First-principles data

LaN6NbTa2 (P2_12_12_1) by r2SCAN meta-GGA → density 8.65 g cm⁻³, energy relative to competing phases 6 meV per atom, atomization energy per atom 6.84 eV per atom
NaS8V4 (Cm) by r2SCAN meta-GGA → density 2.96 g cm⁻³, energy relative to competing phases 10 meV per atom, atomization energy per atom 4.47 eV per atom, D(EF) 0.20 per eV per atom
Cd3Pr2Sb4 (Cmcm) by r2SCAN+rVV10 → atomic volume 27.3 Å³/atom
Ir2O6Si (P2_1) by r2SCAN meta-GGA (remark: the magnetic order is undecided) → magnetization M 0.06 μB/atom